Calculated properties

Within r2SCAN+rVV10, CsNaLa2Th5Sb8 (space group P-3m1) is found to have a net moment of 0.0 μB/atom.
BaZr2Si2O (space group Pmmn) was studied in r2SCAN, where its shear modulus equals 60 GPa and its Young's modulus equals 151 GPa.
SmPt2Ge2 (space group No. 129) was studied in r2SCAN, where its energy of formation equals -1.0 eV/atom.
Within r2SCAN+rVV10, Rb4Ag33 (space group No. 147) is found to have a net moment of 0.0 μB/atom.
Sn6Ge16IrTaO48 (space group No. 1) was studied in r2SCANh, where its volume equals 13 Å³/atom.
Within r2SCAN, MgHfAs2 (space group No. 58) is found to have an energy of formation of -0.9 eV/atom.
cubic perovskite KPaO3 was studied in r2SCAN (on a learned potential's structures, which DFT didn't relax again where its forces were small, with any size correction from that potential's own relaxations), where its migration barrier for O by vacancies in all three directions equals 0.66 eV.
MgHgTe2 (space group Pmc21) was studied in r2SCAN+rVV10, where its energy of formation equals -0.6 eV/atom.